PBEsol predicts that Cd on the Cu site in dicopper trioxide (Cu2O3) [No. 43] (1-in-12 replacement) has an energy of substitution of -0.02 eV.

PBEsol gives Pt on the Au site in Zr4AuSnC2 [No. 187] (1-in-4 replacement) an energy of substitution of -0.39 eV.

HSE06 predicts that Cl on the O site in CaCu6O8 [No. 225] (1-in-32 replacement) has an energy of substitution of 1.15 eV.

PET-OMat-S (machine-learned potential) predicts that Au on the Ag site in La2AgCu3Al4 [No. 115] (1-in-4 replacement) has an energy of substitution of -0.98 eV.

r2SCAN gives Ni on the Pt site in MgPtIn4 [No. 140] (1-in-4 replacement) an energy of substitution of 1.52 eV.

PET-OMat-S (machine-learned potential) gives Ga on the Al site (next to 6 Al, 2 Ir and 5 Pd) in IrPd3Al4 [No. 146] (1-in-16 replacement) an energy of substitution of 0.65 eV.

HSE06 gives Ga on the Si site (site 2 of 2) in barium silicide (BaSi2) [No. 12] (1-in-16 replacement) an energy of substitution of -0.44 eV.

GAM predicts that As on the Bi site in Au4InBiSb2 [No. 139] (1-in-4 replacement) (remark: doubtful: it includes the strain energy of another functional's geometry) has an energy of substitution of 0.45 eV.

MACE-MPA-0+D3(BJ) (machine-learned potential) gives Pt on the Co site in UCo [No. 199] (1-in-16 replacement) an energy of substitution of -0.26 eV.

MACE-MPA-0 (machine-learned potential) predicts that Rh on the Mg site in cubic magnesium dioxide (1-in-8 replacement) has an energy of substitution of 3.41 eV.

PBEsol gives Ge substituting for Si in TaCoSi [Pnma] (1 in 8) an energy of substitution of 0.88 eV.

PET-OMAD-S (machine-learned potential) predicts that In substituting for Ga (site 3 of 4) in Ga4Al3AsSb6 [Cm] (1 in 12) has an energy of substitution of 0.21 eV.